Simulation summary

C4H12P10S8 in #2, at 2 GPa
functional: PET-MAD-S 1.6+D3(BJ) (machine-learned potential)
remark: doubtful: it relaxed to a cell whose proportions differ from the given one's by over 8%
cell volume per atom: 14.9 Å³ per atom

Al3CoNi in #156
functional: hybrid DFT (HSE06)
theoretical band-gap energy: 0.00 eV

MnFe14Si in Cmmm, +2.25% uniaxial strain along [100]
functional: DFT (PBEsol)
longest center-to-vertex distance in the Si coordination polyhedron: 2.417 Å
average strain perpendicular to the loading direction: -0.830 %

CsRbCdNiF6 in #216, antiferromagnetic order between adjacent (111) planes
functional: HISS
max. atomic spin moment ms: 1.822 μB

NbSe3 in #11
functional: MACE-MPA-0 (machine-learned potential)
remark: doubtful: it includes the strain energy of another functional's geometry
formation energy per atom: -0.64 eV per atom

Cs2GeClBr3 in Immm, -2% biaxial strain in the (001) plane
functional: hybrid DFT (HSE06)
cell volume per atom: 37.2 Å³ per atom

Ir4Pt6Ni2CuAu3 in #1, at 3 GPa
functional: hybrid DFT (HSE06)
cell volume per atom: 14.4 Å³ per atom

Cd4S2SeTe in P3m1
functional: DFT-LDA
remark: doubtful: it includes the strain energy of another functional's geometry
formation energy per atom: -0.52 eV per atom